DFT results

DFT-r2SCAN gives an O atom (bonded to 2 In and 1 Ga; 3.29 Å from the defect) at an O vacancy (charge 0; the missing O was bonded to 2 In and 1 Ga; nearest metals Ga at 1.7 Å, In at 1.9 Å, In at 2.0 Å, Ga at 3.7 Å and In at 3.7 Å) in indium gallium oxide (amorphous, 1 In per 1 Ga) (remark: not checked against measurements; a learned potential made the glass; the structure isn't a minimum in HSE06; with the core hole its sign may differ) an initial-state ΔBE(O 1s) vs. the O mean in the defect-free film of -0.46 eV and an initial-state O 1s core-level binding energy shift relative to the same atom in the defect-free structure of 0.17 eV.

HSE06 on r2SCAN geometries gives an O atom (bonded to 3 Ga; 3.59 Å from the defect) at interstitial H (charge -1; as a hydroxyl; nearest metals Zn at 2.5 Å, Ga at 2.5 Å, In at 2.7 Å, Ga at 2.8 Å and Ga at 2.8 Å) in amorphous mixed oxide of indium, gallium and zinc in the atomic proportions 2:2:1 (remark: such values missed their lab check; a learned potential made the glass; metals trap two of the electrons, and in HSE06 such forms are almost never as stable as charge +1) a NQCC C_Q for ¹⁷O of 5.27 MHz.

r2SCAN ΔSCF on r2SCAN+rVV10 geometries gives a Cl atom (bonded to Ga; accepting 2 H bonds from O; one of 3 alike) of intact adsorbed GaCl3 on hydroxylated alpha-phase Al2O3 (0001) with 15.3 × 10¹⁴ bridging OH groups per cm² (coverage 0.73 per nm²) (remark: its lab check passed, but had no case like this) a BE(Cl 2p3/2) relative to E_vac of the surface prior to adsorption (single-line experimental calibration) of 203.74 eV.

RPBE//r2SCAN+rVV10 predicts that the reaction CH3* → CH3(g) (desorption of a radical) at a surface N adatom on otherwise H-terminated InN(0001)-(2×2) with N adatoms (a neighbouring In bears H, 1.30 nm² cell) (remark: not checked against measurements) has an energy change on desorption of 3.41 eV.

r2SCAN ΔSCF on r2SCAN+rVV10 geometries predicts that an F atom (in C4F3; bonded to C; one of 3 alike) of reacted hexafluorobutadiene (split into 3 × F (on W) and C4F3 (on W)) on bare W(110) slab (coverage 0.88 per nm²) (remark: not checked against measurements; other products may be lower) has a F 1s core-electron binding energy (CEBE) shift vs. isolated C4F6 (F attached to C, 1.31 Å from the adjacent heavy atom), with the work function of the surface without adsorbate added of -4.29 eV, an initial-state part of the F 1s shift (relative to F bonded to C in gaseous C4F6, 1.31 Å from its heavy neighbour, after adding the adsorbate-free surface's work function) of -1.24 eV and a final-state (screening) part of the F 1s shift (relative to F bonded to C in gaseous C4F6, 1.31 Å from its heavy neighbour, after adding the adsorbate-free surface's work function) of -3.05 eV.

rev-vdW-DF2 predicts that the reaction Ir(EtCp)* + O* → Ir* + cyclo[C(CH2CH3)(O)CHCHCHCH]* on Ir(111) (remark: this method puts whole depositions too far uphill) has a reaction energy with each species adsorbed separately of 1.10 eV.

CCSD(T)//PBE0-D3(BJ) predicts that the gas-phase reaction [InH2Me]2 → 2 InH2Me (remark: not checked against measurements) has a heat of dissociation at 298 K of 99.0 kJ mol⁻¹.

HSE06 + Boltzmann transport with a constant mean free path gives Rh5Si3 in Pbam, no. 55 (r2SCAN structure, axes c < a < b) (remark: not checked against measurements) a transverse ordinary magnetoresistance Δρ/ρ0 (three-axis mean, B × mean free path = 100 T·nm) of 2.8 %, a transverse ordinary magnetoresistance Δρ/ρ0 (three-axis mean, B × mean free path = 1000 T·nm) of 59 %, an orbital magnetoresistance with field parallel to current (average of three axes, B times mean free path = 100 T nm) of 1.2 % and an orbital magnetoresistance with field parallel to current (average of three axes, B times mean free path = 1000 T nm) of 24 %.

PBEsol + Landauer transport gives substitutional Mg on Al sites at the Σ3 (112)[1-10] STGB in CsCl-structured RuAl (1.15 solute atoms per nm²) (remark: the same calculation in r2SCAN missed its lab check on pure metals' clean boundaries; may not be converged) a solute contribution to the specific grain boundary resistance of 0.021 fΩ m², a RA of 0.643 fΩ m², a mean electron reflectivity of 46.7 % and a Landauer conductance divided by cross-sectional area of 0.7271 ×10¹⁵ S/m².

DFT-r2SCAN predicts that the coherent twin boundary on (111) in Al3Sc in Pm-3m (under 2% tensile biaxial strain in the plane) (remark: rough) has an expansion normal to the fault plane of -0.06 angstrom.

ωB97M-V//ωB97X-D3(BJ) predicts that the F⁻ + NbF2 dissociation channel of isolated NbF3⁻ (remark: not checked against measurements; a ground state's spin is unsure) has a 0 K dissociation energy of 3.45 eV.

DFT-r2SCAN gives an O atom (bonded to 2 Ga and 1 Zn; 3.88 Å from the defect) at interstitial H (charge +1; as a hydroxyl; nearest metals Ga at 2.3 Å, Zn at 2.4 Å, Zn at 2.7 Å, Zn at 2.7 Å and Ga at 3.2 Å) in amorphous mixed oxide of indium, gallium and zinc in the atomic proportions 1:3:2 (remark: not checked against measurements; a learned potential made the glass; without the cell's charged background, about 0.2 eV higher per unit of positive charge; with the core hole its sign may differ) an initial-state ΔBE(O 1s) vs. the O mean in the defect-free film of 0.10 eV and an initial-state O 1s core-level binding energy shift relative to the same atom in the defect-free structure of 0.36 eV.